We ran HSE06 on Hf2PbBaO6 (space group Fm-3m, no. 225) and found that its electron band mass is 0.37 m0.